C<sub>O</sub>-La<sub>Zr</sub> in m-ZrO<sub>2</sub> (charge state +3, 3-fold coordinated O site, C1 symmetry) was studied in PBEsol at r²SCAN's lattice (remark: the structure may be metastable in r2SCAN), where its mean separation of the defect's carbon atom from 2 neighbouring oxygen atoms equals 1.313 angstrom.
Within DFT-r2SCAN, C<sub>O</sub>-Ta<sub>Hf</sub> in ordered Hf<sub>0.5</sub>Zr<sub>0.5</sub>O<sub>2</sub> in Pc, no. 7 (orthorhombic (polar), (001) planes occupied alternately by Hf and Zr, defect charge +3, O site with CN = 3, C1 local symmetry) is found to have a mean separation of the defect's carbon atom from 2 neighbouring oxygen atoms of 1.498 angstrom and a net spin magnetic moment of 0 μB.
C<sub>Al</sub>-La<sub>Al</sub> in corundum (Al<sub>2</sub>O<sub>3</sub>) (q = -2, point group C1) was studied in RPBE at r²SCAN's lattice, where its mean separation of the defect's carbon atom from 2 neighbouring oxygen atoms equals 1.431 angstrom.